With MS2, we obtain for Ca4H3F5 (space group P-43m) (remark: doubtful) an electron effective mass m* of 1.69 m₀.
With HSE06 hybrid DFT, we obtain for CoAgTe4 (space group P2/m) (at 0.5 GPa) a min. optical phonon freq. at Γ (imag. as negative) of 61.04 1/cm.
With rVV10, we obtain for Zr2PtS3Se3 (space group P3m1) a ΔHf of -1.13 eV/atom.
Calculations on Zr5Co (space group P4/mmm) (at the lattice parameters of Ti5Co) with HSE06 hybrid DFT (remark: without LO-TO splitting) yield a highest phonon wavenumber at q = 0 (without LO–TO splitting) of 296 1/cm.